Relaxed structures from a DFT study of C on Si's site next to C on Si's site in SiC (F-43m)

They can include metastable forms and reference structures, such as a clean host or a free molecule. Learned potentials proposed many of the starting structures, and made any amorphous part.

A periodic cell (C130Si126, charge +2), relaxed in DD-r2SCAN (15.3% exact exchange):
256
Lattice="-8.6887 8.6887 8.6887 8.6887 -8.6887 8.6887 8.6887 8.6887 -8.6887" pbc="T T T"
Si 8.694 6.559 -6.547
C 7.605 5.466 -5.461
C 7.599 9.77 -5.442
Si 8.691 4.36 -4.358
Si 6.518 6.528 -4.353
Si 10.864 6.511 -4.341
Si 6.504 10.868 -4.345
C 3.263 3.261 -3.263
C 7.602 3.271 -3.271
C 5.434 5.438 -3.267
C 9.778 5.43 -3.26
C 7.599 7.61 -3.261
C 5.415 9.789 -3.26
Si 4.373 2.194 -2.185
Si 8.687 2.178 -2.18
Si 2.175 4.347 -2.177
Si 10.866 4.337 -2.172
Si 6.523 4.356 -2.18
Si 4.345 6.519 -2.177
Si 8.69 6.522 -2.174
Si 2.174 8.685 -2.172
Si 6.508 8.697 -2.173
Si 4.321 10.88 -2.167
C 3.305 1.121 -1.078
C 7.603 1.089 -1.09
C 11.941 1.084 -1.085
C 14.138 3.23 -1.077
C 1.088 3.255 -1.084
C 5.442 3.27 -1.088
C 9.773 3.259 -1.089
C 3.257 5.43 -1.088
C 7.605 5.437 -1.089
C 11.951 5.422 -1.085
C 1.087 7.601 -1.082
C 5.427 7.605 -1.088
C 3.256 9.776 -1.084
C 7.593 9.781 -1.086
C 5.407 11.966 -1.082
C 3.186 14.186 -1.07
Si 4.373 0.009 0.01
Si 8.685 -0.001 0
Si 13.014 0.003 0.004
Si 15.212 2.139 0.02
Si 2.185 2.177 -0.029
Si 6.523 2.176 -0.005
Si 10.854 2.177 0.002
Si -0.002 4.345 0.002
Si 4.342 4.344 -0.009
Si 8.689 4.348 -0.006
Si 13.034 4.334 0.007
Si 2.173 6.516 0.003
Si 6.514 6.518 -0.007
Si -0.003 8.685 0.006
Si 4.346 8.688 0.002
Si 2.174 10.853 0.006
Si 6.506 10.866 0.005
Si 4.32 13.052 0.011
C 1.089 0.979 0.979
C 3.305 -1.079 1.121
C 7.603 -1.091 1.089
C 11.941 -1.085 1.085
C 5.443 1.092 1.092
C 9.772 1.09 1.091
C 14.099 1.09 1.091
C 3.248 3.248 1.086
C 7.605 3.26 1.084
C 11.936 3.265 1.096
C 1.081 5.429 1.087
C 5.425 5.428 1.083
C 9.772 5.434 1.085
C 3.262 7.603 1.093
C 7.599 7.604 1.084
C 1.087 9.775 1.089
C 5.431 9.772 1.094
C 3.253 11.949 1.091
C 1.074 14.132 1.084
Si 15.212 0.02 2.139
Si -0.033 2.144 2.144
Si 4.373 -2.185 2.194
Si 8.687 -2.18 2.179
Si 2.185 -0.029 2.177
Si 6.523 -0.005 2.176
Si 10.854 0.001 2.177
Si 4.343 2.167 2.168
Si 8.682 2.173 2.174
Si 13.017 2.181 2.181
Si 2.164 4.34 2.163
Si 6.505 4.334 2.154
Si 10.85 4.357 2.181
Si -0.007 6.517 2.174
Si 4.342 6.509 2.173
Si 8.685 6.518 2.156
Si 2.174 8.687 2.18
Si 6.522 8.684 2.177
Si 0.003 10.875 2.157
Si 4.348 10.858 2.181
Si 2.173 13.031 2.178
C 14.138 -1.078 3.231
C 3.248 1.086 3.248
C 1.083 3.223 3.224
C 7.593 5.425 3.245
C 9.769 7.605 3.248
C -1.087 9.787 3.245
C 3.263 -3.263 3.262
C 7.603 -3.272 3.271
C 1.088 -1.085 3.255
C 5.442 -1.089 3.271
C 9.773 -1.089 3.26
C 7.605 1.083 3.261
C 11.936 1.096 3.266
C 5.426 3.255 3.256
C 9.767 3.276 3.276
C 14.1 3.268 3.268
C -1.096 5.428 3.259
C 3.25 5.425 3.254
C 11.898 5.448 3.305
C 1.081 7.602 3.257
C 5.445 7.597 3.276
C 7.611 9.734 3.298
C 3.269 9.77 3.271
C 5.441 11.93 3.274
C 1.086 11.952 3.255
Si 10.866 -2.173 4.337
Si -0.002 0.001 4.345
Si 4.342 -0.009 4.344
Si 8.689 -0.007 4.348
Si 13.034 0.007 4.335
Si 2.164 2.163 4.34
Si 6.505 2.154 4.335
Si -0.013 4.332 4.332
Si 4.323 4.332 4.332
Si 8.634 4.325 4.325
Si 2.162 6.514 4.34
Si 6.496 6.467 4.326
Si -0.004 8.694 4.338
Si -2.169 10.87 4.331
Si 2.174 10.858 4.347
Si 8.691 -4.358 4.361
Si 6.523 -2.18 4.357
Si 10.85 2.18 4.358
Si 13.01 4.361 4.362
Si -2.184 6.519 4.352
Si 10.791 6.552 4.383
Si 8.715 8.636 4.371
Si 4.355 8.679 4.362
Si 6.53 10.84 4.366
Si 4.352 13.021 4.353
C 5.434 -3.267 5.439
C 9.778 -3.261 5.431
C 3.257 -1.088 5.431
C 7.605 -1.089 5.437
C 11.951 -1.085 5.422
C 1.081 1.086 5.429
C 5.425 1.082 5.429
C 9.772 1.084 5.434
C 7.593 3.245 5.425
C -1.096 3.259 5.428
C 3.25 3.253 5.425
C 11.898 3.305 5.449
C -3.282 5.445 5.445
C 1.081 5.418 5.418
C 5.414 5.423 5.424
C -1.089 7.604 5.426
C 3.251 7.599 5.429
C -3.256 9.779 5.424
C 1.082 9.776 5.427
C 3.273 11.929 5.436
C 7.605 -5.461 5.467
C 5.488 9.727 5.464
C 9.577 5.55 5.551
C 7.73 7.412 5.559
C 8.416 6.24 6.241
Si 6.518 -4.354 6.529
Si 4.345 -2.177 6.519
Si 8.69 -2.175 6.522
Si 2.173 0.003 6.516
Si 6.513 -0.007 6.519
Si -0.007 2.174 6.517
Si 4.342 2.173 6.509
Si 8.685 2.156 6.519
Si 2.162 4.339 6.514
Si 6.496 4.326 6.467
Si -2.184 4.351 6.52
Si -4.366 6.536 6.536
Si -0.006 6.511 6.511
Si 4.32 6.512 6.513
Si -2.169 8.691 6.513
Si 2.163 8.689 6.515
Si 4.361 10.838 6.528
Si 8.694 -6.548 6.56
Si 10.791 4.383 6.553
Si 6.56 8.61 6.571
Si -6.537 8.788 6.576
C 7.73 5.559 7.412
C 7.599 -3.262 7.61
C 1.087 -1.082 7.602
C 5.427 -1.089 7.605
C 3.262 1.092 7.603
C 7.599 1.083 7.604
C 9.769 3.248 7.605
C 1.081 3.256 7.603
C 5.445 3.276 7.598
C -1.089 5.426 7.604
C 3.251 5.428 7.599
C -3.258 7.606 7.606
C 1.081 7.599 7.6
C 5.405 7.597 7.598
C 7.695 9.643 7.728
C -7.608 8.076 8.077
Si 8.715 4.371 8.637
Si 6.56 6.571 8.611
C 8.547 8.649 8.649
Si 2.174 -2.172 8.686
Si 6.508 -2.173 8.697
Si -0.003 0.005 8.685
Si 4.345 0.002 8.689
Si 2.174 2.179 8.687
Si 6.522 2.176 8.685
Si -0.004 4.337 8.694
Si 4.355 4.362 8.68
Si -2.169 6.513 8.692
Si 2.163 6.515 8.689
Si -6.537 6.576 8.788
C 7.695 7.727 9.644
C 7.611 3.298 9.734
C 5.488 5.463 9.727
C 7.599 -5.442 9.771
C 5.415 -3.26 9.789
C 3.256 -1.085 9.776
C 7.593 -1.087 9.782
C 1.087 1.088 9.775
C 5.431 1.094 9.773
C -1.087 3.244 9.787
C 3.269 3.27 9.77
C -3.256 5.424 9.78
C 1.082 5.426 9.777
Si 6.53 4.365 10.84
Si 4.362 6.527 10.838
Si 6.504 -4.345 10.868
Si 4.321 -2.167 10.881
Si 2.174 0.006 10.854
Si 6.506 0.004 10.866
Si 0.003 2.156 10.876
Si 4.348 2.181 10.858
Si -2.169 4.331 10.871
Si 2.174 4.347 10.859
C 3.253 1.09 11.95
C 5.44 3.274 11.93
C 3.273 5.436 11.93
C 5.407 -1.083 11.966
C 1.086 3.254 11.952
Si 2.173 2.178 13.032
Si 4.352 4.353 13.022
Si 4.32 0.011 13.052
C 1.074 1.084 14.133
C 3.186 -1.07 14.187

A periodic cell (C130Si126, charge +1, net moment 1 μB), relaxed in DD-r2SCAN (15.3% exact exchange):
256
Lattice="-8.6887 8.6887 8.6887 8.6887 -8.6887 8.6887 8.6887 8.6887 -8.6887" pbc="T T T"
C 7.736 7.733 -7.725
Si 6.552 8.708 -6.552
Si 8.702 6.558 -6.549
C 7.61 5.46 -5.457
C 5.459 7.612 -5.459
Si 8.691 4.357 -4.356
Si 6.522 6.525 -4.354
Si 10.861 6.514 -4.343
Si 6.507 10.868 -4.341
C 7.601 3.266 -3.268
C 5.434 5.436 -3.266
C 9.779 5.427 -3.258
C 7.6 7.608 -3.258
C 5.416 9.788 -3.257
Si 4.347 2.181 -2.174
Si 6.517 4.349 -2.177
Si 10.869 4.335 -2.172
Si 4.346 6.517 -2.177
Si 8.69 6.518 -2.174
Si 2.176 8.684 -2.175
Si 6.509 8.695 -2.172
Si 4.323 10.878 -2.167
C 3.268 1.104 -1.079
C 11.949 1.083 -1.084
C 1.086 3.261 -1.084
C 5.431 3.263 -1.088
C 9.775 3.256 -1.088
C 3.256 5.431 -1.088
C 7.603 5.432 -1.088
C 11.954 5.42 -1.085
C 1.088 7.602 -1.084
C 5.428 7.603 -1.087
C 3.256 9.774 -1.084
C 7.595 9.78 -1.085
C 5.411 11.961 -1.082
C 3.201 14.163 -1.078
C 0.017 0.032 0.032
Si 4.344 0.004 0.005
Si 8.685 0 0.001
Si 13.032 0.004 0.004
Si 2.14 2.151 -0.005
Si 6.514 2.171 -0.005
Si 10.86 2.174 0.001
Si -0.004 4.345 0.004
Si 4.33 4.335 -0.005
Si 8.688 4.343 -0.006
Si 13.042 4.332 0.006
Si 2.173 6.515 0.003
Si 6.511 6.514 -0.006
Si -0.001 8.684 0.004
Si 4.346 8.687 0.002
Si 2.174 10.853 0.006
Si 6.508 10.865 0.004
Si 4.32 13.048 0.005
C 0.977 1.002 1.002
C 3.268 -1.08 1.105
C 11.949 -1.084 1.083
C 5.43 1.087 1.088
C 9.774 1.089 1.09
C 14.116 1.089 1.09
C 3.234 3.241 1.086
C -1.092 3.263 1.093
C 7.601 3.256 1.082
C 11.942 3.261 1.094
C 1.082 5.432 1.088
C 5.421 5.424 1.082
C 9.773 5.429 1.083
C 3.263 7.603 1.093
C 7.599 7.6 1.083
C 1.088 9.773 1.09
C 5.432 9.771 1.093
C 3.255 11.945 1.09
C 1.079 14.123 1.082
Si 4.347 -2.175 2.182
Si 2.14 -0.006 2.151
Si 6.514 -0.005 2.171
Si 10.86 0 2.174
Si -0.02 2.154 2.155
Si 4.331 2.165 2.166
Si 8.681 2.172 2.172
Si 13.029 2.177 2.177
Si 2.161 4.339 2.169
Si 6.502 4.331 2.154
Si 10.853 4.352 2.177
Si -0.005 6.517 2.176
Si 4.344 6.508 2.175
Si 8.685 6.514 2.156
Si 2.177 8.687 2.182
Si 6.523 8.683 2.177
Si 0.004 10.874 2.159
Si 4.35 10.857 2.181
Si 2.17 13.031 2.174
Si -2.154 13.053 2.153
C 3.234 1.085 3.241
C 1.078 3.243 3.243
C 7.593 5.42 3.242
C 9.77 7.602 3.244
C -1.088 9.786 3.248
C 7.601 -3.268 3.267
C 1.086 -1.085 3.261
C 5.431 -1.088 3.264
C 9.775 -1.089 3.256
C -1.092 1.092 3.263
C 7.601 1.081 3.256
C 11.942 1.093 3.262
C 5.422 3.253 3.253
C 9.769 3.272 3.273
C 14.103 3.268 3.269
C -1.095 5.433 3.263
C 3.251 5.427 3.256
C 11.901 5.442 3.298
C 1.084 7.604 3.26
C 5.449 7.596 3.276
C 7.612 9.735 3.293
C 3.274 9.768 3.274
C 1.088 11.948 3.257
C 5.441 11.931 3.273
C 3.259 14.113 3.261
Si 6.517 -2.178 4.35
Si 10.869 -2.173 4.335
Si -0.004 0.003 4.346
Si 4.33 -0.006 4.335
Si 8.688 -0.007 4.343
Si 13.042 0.005 4.332
Si 2.161 2.168 4.339
Si 6.502 2.154 4.332
Si -0.008 4.339 4.339
Si 4.325 4.333 4.334
Si 8.639 4.326 4.327
Si 2.167 6.516 4.344
Si 6.505 6.469 4.332
Si -0.003 8.694 4.341
Si -2.174 10.868 4.336
Si 2.178 10.857 4.349
Si 8.691 -4.356 4.357
Si 10.853 2.177 4.353
Si 13.013 4.358 4.358
Si -2.182 6.52 4.351
Si 10.798 6.547 4.378
Si 8.717 8.636 4.371
Si 4.366 8.68 4.368
Si 6.534 10.841 4.365
Si 4.351 13.023 4.35
C 5.434 -3.267 5.436
C 9.779 -3.259 5.428
C 3.256 -1.089 5.431
C 7.603 -1.089 5.432
C 11.954 -1.086 5.42
C 1.082 1.087 5.432
C 5.421 1.082 5.425
C 9.773 1.082 5.43
C 7.593 3.241 5.42
C -1.095 3.262 5.433
C 3.251 3.255 5.428
C 11.901 3.298 5.443
C -3.277 5.441 5.442
C 1.083 5.426 5.427
C 5.417 5.421 5.422
C -1.091 7.606 5.429
C 3.259 7.6 5.433
C -3.264 9.778 5.429
C 1.085 9.775 5.43
C 3.277 11.928 5.437
C 7.61 -5.458 5.461
C 9.584 5.543 5.544
C 7.729 7.407 5.548
C 5.502 9.726 5.469
C 8.435 6.251 6.251
Si 6.522 -4.354 6.526
Si 10.861 -4.344 6.515
Si 4.346 -2.177 6.517
Si 8.69 -2.174 6.519
Si 2.173 0.003 6.516
Si 6.511 -0.006 6.514
Si -0.005 2.175 6.518
Si 4.344 2.175 6.509
Si 8.685 2.156 6.515
Si 2.167 4.344 6.516
Si 6.505 4.331 6.469
Si -2.182 4.351 6.52
Si 10.798 4.377 6.548
Si -4.368 6.528 6.529
Si -0.005 6.515 6.516
Si 4.336 6.516 6.517
Si -2.177 8.69 6.516
Si 2.169 8.689 6.518
Si 4.373 10.836 6.529
Si -0.002 10.864 6.511
Si 8.702 -6.549 6.558
Si 6.597 8.618 6.588
Si -6.559 8.732 6.566
C 7.729 5.548 7.408
C 5.459 -5.459 7.612
C 7.6 -3.258 7.608
C 1.088 -1.085 7.602
C 5.428 -1.088 7.604
C 3.263 1.093 7.603
C 7.599 1.082 7.601
C 9.77 3.244 7.602
C 1.084 3.26 7.604
C 5.449 3.276 7.596
C -1.091 5.429 7.606
C 3.259 5.432 7.601
C -3.267 7.605 7.605
C 1.084 7.602 7.603
C 5.424 7.601 7.601
C -1.089 9.776 7.599
C 7.736 -7.726 7.733
C -7.624 7.897 7.898
Si 8.717 4.371 8.637
Si 6.597 6.588 8.618
Si 6.552 -6.552 8.708
Si 2.176 -2.175 8.685
Si 6.509 -2.173 8.696
Si -0.001 0.003 8.685
Si 4.346 0.002 8.688
Si 2.177 2.181 8.687
Si 6.523 2.176 8.683
Si -0.003 4.341 8.694
Si 4.366 4.367 8.68
Si -2.177 6.515 8.691
Si 2.169 6.518 8.69
Si -6.559 6.566 8.732
C 7.612 3.293 9.735
C 5.502 5.469 9.727
C 5.416 -3.257 9.789
C 3.256 -1.085 9.774
C 7.595 -1.086 9.78
C 1.088 1.089 9.773
C 5.432 1.093 9.771
C -1.088 3.247 9.786
C 3.274 3.273 9.768
C -3.265 5.428 9.778
C 1.085 5.429 9.775
C -1.089 7.599 9.776
Si 4.373 6.528 10.837
Si 6.507 -4.341 10.868
Si 4.323 -2.168 10.878
Si 2.174 0.005 10.853
Si 6.508 0.003 10.865
Si 0.004 2.158 10.875
Si 4.35 2.18 10.858
Si -2.174 4.336 10.868
Si 2.178 4.348 10.857
Si -0.002 6.511 10.864
C 3.255 1.09 11.946
C 1.088 3.257 11.948
C 5.441 3.272 11.931
C 3.277 5.437 11.928
C 5.411 -1.083 11.961
Si 4.32 0.004 13.049
Si 2.17 2.173 13.032
Si 4.351 4.35 13.023
C 1.079 1.081 14.123
C 3.259 3.261 14.114
C 3.201 -1.079 14.163

A periodic cell (C130Si126), relaxed in DD-r2SCAN (15.3% exact exchange):
256
Lattice="-8.6887 8.6887 8.6887 8.6887 -8.6887 8.6887 8.6887 8.6887 -8.6887" pbc="T T T"
Si 6.567 8.706 -6.568
C 5.465 7.61 -5.465
Si 8.691 4.36 -4.36
Si 6.526 6.524 -4.358
Si 4.361 8.692 -4.361
Si 4.347 4.347 -4.348
C 3.26 3.263 -3.26
C 7.601 3.267 -3.268
C 11.953 3.254 -3.253
C 5.434 5.435 -3.267
C 9.776 5.431 -3.26
C 3.268 7.605 -3.269
C 7.604 7.604 -3.26
C 5.431 9.777 -3.26
C 3.252 11.953 -3.253
Si 8.688 2.177 -2.176
Si 13.044 2.166 -2.165
Si 2.172 4.345 -2.172
Si 6.503 4.335 -2.178
Si 10.863 4.342 -2.172
Si 4.347 6.518 -2.176
Si 8.685 6.513 -2.173
Si 2.176 8.689 -2.176
Si 6.517 8.69 -2.173
Si 4.342 10.864 -2.172
Si 2.165 13.043 -2.166
C 11.947 1.087 -1.083
C 5.401 3.232 -1.093
C 1.085 3.266 -1.086
C 9.774 3.259 -1.086
C 3.257 5.431 -1.089
C 7.593 5.422 -1.087
C 1.085 7.604 -1.086
C 5.431 7.603 -1.086
C 9.774 7.599 -1.086
C 3.26 9.775 -1.084
C 1.085 11.947 -1.086
C 3.234 14.141 -1.078
Si 2.12 2.106 -0.051
Si 8.687 0 0
Si 13.036 0.001 0
Si 6.504 2.166 -0.007
Si 10.86 2.177 0.004
Si -0.001 4.345 0.001
Si 4.325 4.324 -0.009
Si 8.685 4.342 0
Si 2.171 6.518 0
Si 6.51 6.51 0
Si -0.005 8.689 0.004
Si 4.348 8.689 0.004
Si 2.173 10.861 0.001
Si 0.006 13.043 -0.006
C -0.937 16.415 0.937
C 0.968 0.972 0.955
C 3.259 -1.089 1.087
C 11.948 -1.085 1.085
C 5.401 1.079 1.057
C 9.774 1.088 1.088
C 14.121 1.089 1.085
C 3.226 3.208 1.054
C -1.089 3.263 1.089
C 7.595 3.254 1.082
C 11.947 3.267 1.096
C 1.083 5.431 1.085
C 5.417 5.417 1.081
C 9.773 5.431 1.088
C -1.097 7.605 1.097
C 3.259 7.603 1.087
C 7.601 7.599 1.087
C 1.087 9.775 1.089
C 5.439 9.774 1.096
C 3.26 11.947 1.088
C -1.081 11.953 1.081
C 1.094 14.141 1.062
Si 2.134 -0.013 2.129
Si -0.015 2.137 2.131
Si 0.023 15.249 2.122
Si 8.688 -2.178 2.178
Si 6.502 -0.003 2.159
Si 10.861 0.001 2.172
Si 4.326 2.16 2.155
Si 8.684 2.176 2.172
Si 13.035 2.176 2.175
Si -2.176 4.347 2.176
Si 2.163 4.324 2.153
Si 6.51 4.339 2.169
Si 10.858 4.36 2.188
Si -0.004 6.518 2.176
Si 4.341 6.511 2.17
Si 8.687 6.517 2.175
Si -2.19 8.692 2.189
Si 2.176 8.689 2.177
Si 6.529 8.686 2.186
Si 0 10.864 2.171
Si 4.35 10.861 2.179
Si -2.163 13.046 2.162
Si 2.175 13.044 2.162
C 3.229 1.079 3.229
C 7.593 1.086 3.249
C 1.078 3.232 3.23
C 5.418 3.249 3.247
C 3.253 5.417 3.246
C -1.075 14.151 3.224
C 3.261 -3.26 3.259
C 7.607 -3.272 3.271
C 11.955 -3.253 3.254
C 1.088 -1.084 3.256
C 5.428 -1.089 3.257
C 9.774 -1.086 3.257
C -1.086 1.089 3.256
C 11.948 1.088 3.257
C -3.265 3.267 3.264
C 9.772 3.266 3.266
C -1.095 5.435 3.263
C 7.598 5.428 3.257
C -3.294 7.61 3.293
C 1.086 7.603 3.259
C 5.431 7.599 3.26
C -1.089 9.777 3.26
C 3.267 9.774 3.268
C -3.253 11.956 3.252
C 1.088 11.955 3.251
Si 2.172 -2.172 4.342
Si 6.518 -2.177 4.347
Si 10.864 -2.171 4.341
Si 0 0.001 4.341
Si 4.33 -0.003 4.331
Si 8.684 0 4.34
Si -2.175 2.176 4.342
Si 2.164 2.166 4.333
Si 6.509 2.172 4.338
Si 10.86 2.175 4.346
Si -0.006 4.335 4.331
Si 4.34 4.339 4.338
Si 2.172 6.51 4.338
Si 6.517 6.515 4.345
Si -0.001 8.69 4.345
Si -2.175 10.865 4.342
Si 2.175 10.864 4.344
Si 8.697 -4.365 4.363
Si -4.355 4.358 4.354
Si 8.685 4.356 4.355
Si -2.187 6.524 4.354
Si -4.396 8.706 4.396
Si 4.358 8.686 4.358
C 5.442 -3.272 5.436
C 9.777 -3.257 5.431
C 3.259 -1.089 5.43
C 7.601 -1.086 5.429
C 1.082 1.087 5.43
C 5.421 1.086 5.421
C 9.773 1.086 5.428
C -1.097 3.267 5.43
C 3.253 3.254 5.423
C 7.6 3.258 5.428
C 1.084 5.422 5.422
C 5.429 5.428 5.427
C -3.293 5.462 5.442
C -1.088 7.604 5.432
C 3.259 7.599 5.43
C 7.601 7.6 5.43
C -3.261 9.778 5.431
C 1.086 9.777 5.429
C 9.766 5.452 5.454
C 5.459 9.768 5.46
C -5.58 7.726 5.58
Si 6.535 -4.365 6.526
Si 4.35 -2.178 6.517
Si 8.688 -2.171 6.517
Si 2.171 0 6.516
Si 6.511 0 6.512
Si -0.005 2.177 6.516
Si 4.344 2.176 6.513
Si 8.687 2.172 6.516
Si 2.172 4.342 6.513
Si -2.189 4.36 6.519
Si 6.527 4.356 6.514
Si -0.002 6.513 6.513
Si 4.347 6.517 6.516
Si -4.395 6.56 6.54
Si 8.707 6.582 6.535
Si -2.176 8.69 6.517
Si 2.172 8.688 6.517
Si -4.387 10.825 6.502
C -6.559 8.722 6.559
Si 6.559 8.675 6.554
C -5.562 9.66 7.485
C 5.459 -5.457 7.61
C 3.266 -3.266 7.604
C 7.603 -3.257 7.606
C 5.429 -1.086 7.603
C -1.088 1.088 7.603
C 3.259 1.088 7.602
C 7.599 1.086 7.601
C -3.266 3.266 7.605
C 1.085 3.259 7.603
C 5.437 3.266 7.6
C -1.088 5.431 7.604
C 3.259 5.431 7.601
C 7.626 5.452 7.594
C -3.261 7.604 7.605
C 1.085 7.599 7.603
C 5.432 7.604 7.6
C -7.603 7.808 7.603
C -1.088 9.776 7.599
C 7.733 -7.717 7.721
C -8.647 8.722 8.647
Si 6.558 -6.552 8.703
Si 4.357 -4.354 8.695
Si 2.175 -2.176 8.69
Si 6.512 -2.171 8.693
Si 0 0 8.689
Si 4.343 0.001 8.69
Si -2.173 2.176 8.692
Si 2.176 2.177 8.689
Si 6.518 2.175 8.689
Si -0.001 4.342 8.692
Si -4.356 4.356 8.692
Si 4.359 4.36 8.686
Si -2.176 6.517 8.69
Si 2.172 6.513 8.692
Si -6.536 6.582 8.67
Si 6.566 6.56 8.665
Si -4.388 8.675 8.651
C 5.425 -3.254 9.783
C 3.256 -1.085 9.777
C 1.089 1.087 9.776
C 5.428 1.088 9.777
C -1.082 3.254 9.782
C 3.267 3.267 9.775
C -3.258 5.428 9.778
C 1.086 5.422 9.784
C 5.464 5.462 9.763
C -1.088 7.599 9.776
Si 4.334 -2.165 10.875
Si 2.171 0.001 10.864
Si 0.007 2.166 10.872
Si 4.346 2.176 10.863
Si -2.17 4.339 10.867
Si 2.177 4.335 10.874
Si -4.346 6.515 10.86
Si 4.358 6.524 10.851
C 1.083 -1.084 11.95
C 3.257 1.089 11.95
C 3.246 -3.227 11.981
C -1.058 1.079 11.976
C -3.248 3.249 11.958
C 1.093 3.232 11.976
Si -4.339 4.339 13.036
Si 2.148 -2.128 13.083
Si 0.037 -0.014 13.076
Si 2.186 2.137 13.075
Si -2.156 2.16 13.05
C -1.055 3.208 14.151
C 1.203 0.972 14.25
Si 0.051 2.106 15.257
